DFT results

TaO2 in I41/a, conduction-band electrons
functional: HSE06 with spin–orbit coupling
maximum PF/τ at 300 K with a Seebeck coefficient of at least 100 μV/K in magnitude: 9.2 ×10¹⁰ W/(m K² s)

Al2BiAs in I-42d, conduction-band electrons
functional: r2SCAN with spin–orbit coupling
remark: The undoped crystal's own electrons and holes change the coefficient by 10 μV/K or more up to 10¹⁸ per cm³ at 900 K, and the second set's often at heavier doping and lower temperature too. Those values hang on the gap, and on giving electrons and holes the same relaxation time. r2SCAN usually makes a gap too narrow. HSE06 gives these bands a gap of 1.08 eV
maximum PF/τ at 300 K with a Seebeck coefficient of at least 100 μV/K in magnitude: 9.1 ×10¹⁰ W/(m K² s)
maximum PF/τ at 600 K with a Seebeck coefficient of at least 100 μV/K in magnitude: 31 ×10¹⁰ W/(m K² s)

Ca2ZnWN4 in Pmn21, electrons
functional: HSE06 with spin–orbit coupling
max. power factor/τ (T = 300 K): 8.2 ×10¹⁰ W/(m K² s)
max. power factor/τ (T = 600 K): 19 ×10¹⁰ W/(m K² s)
max. power factor/τ (T = 900 K): 29 ×10¹⁰ W/(m K² s)

MgZnSi2P4 in I-4, conduction-band electrons
functional: HSE06 with spin–orbit coupling
max. power factor/τ (T = 300 K): 7.4 ×10¹⁰ W/(m K² s)
max. power factor/τ (T = 600 K): 24 ×10¹⁰ W/(m K² s)
max. power factor/τ (T = 900 K): 48 ×10¹⁰ W/(m K² s)

HfNCl in R-3m, conduction-band electrons
functional: r2SCAN with spin–orbit coupling
max. power factor/τ (T = 300 K): 13 ×10¹⁰ W/(m K² s)
max. power factor/τ (T = 600 K): 27 ×10¹⁰ W/(m K² s)
max. power factor/τ (T = 900 K): 39 ×10¹⁰ W/(m K² s)

C16H16I2O14Zn2 in C2, conduction-band electrons
functional: HSE06 with spin–orbit coupling
remark: The electrons are so heavy that they may hop rather than move in bands, which the calculation assumes
max. power factor/τ (T = 300 K): 1.2 ×10¹⁰ W/(m K² s)
max. power factor/τ (T = 600 K): 0.75 ×10¹⁰ W/(m K² s)
max. power factor/τ (T = 900 K): 0.71 ×10¹⁰ W/(m K² s)

BaSrHfSnO6 in F-43m, holes
functional: r2SCAN with spin–orbit coupling
max. power factor/τ (T = 300 K): 33 ×10¹⁰ W/(m K² s)
max. power factor/τ (T = 600 K): 59 ×10¹⁰ W/(m K² s)
max. power factor/τ (T = 900 K): 71 ×10¹⁰ W/(m K² s)

kermesite (Sb2OS2) in P-1, conduction-band electrons
functional: HSE06 with spin–orbit coupling
max. power factor/τ (T = 300 K): 11 ×10¹⁰ W/(m K² s)
max. power factor/τ (T = 600 K): 23 ×10¹⁰ W/(m K² s)
max. power factor/τ (T = 900 K): 32 ×10¹⁰ W/(m K² s)

CuRhS2 in R-3m, conduction-band electrons
functional: HSE06 with spin–orbit coupling
max. power factor/τ (T = 300 K): 16 ×10¹⁰ W/(m K² s)
max. power factor/τ (T = 600 K): 51 ×10¹⁰ W/(m K² s)
max. power factor/τ (T = 900 K): 100 ×10¹⁰ W/(m K² s)

CuInS2 in R3m, conduction-band electrons
functional: HSE06 with spin–orbit coupling
max. power factor/τ (T = 300 K): 1.3 ×10¹⁰ W/(m K² s)
max. power factor/τ (T = 600 K): 3.9 ×10¹⁰ W/(m K² s)
max. power factor/τ (T = 900 K): 7.1 ×10¹⁰ W/(m K² s)

CaGaAlSe4 in P4/nbm, electrons
functional: HSE06 with spin–orbit coupling
max. power factor/τ (T = 300 K): 13 ×10¹⁰ W/(m K² s)
max. power factor/τ (T = 600 K): 38 ×10¹⁰ W/(m K² s)
max. power factor/τ (T = 900 K): 61 ×10¹⁰ W/(m K² s)

MgHgSi2As4 in I-4, p-type conduction
functional: r2SCAN with spin–orbit coupling
remark: The undoped crystal's own electrons and holes change the coefficient by 10 μV/K or more up to 10¹⁸ per cm³ at 900 K, and the second set's often at heavier doping and lower temperature too. Those values hang on the gap, and on giving electrons and holes the same relaxation time. r2SCAN usually makes a gap too narrow. HSE06 gives these bands a gap of 1.46 eV
max. power factor/τ (T = 300 K): 23 ×10¹⁰ W/(m K² s)
max. power factor/τ (T = 600 K): 51 ×10¹⁰ W/(m K² s)
max. power factor/τ (T = 900 K): 66 ×10¹⁰ W/(m K² s)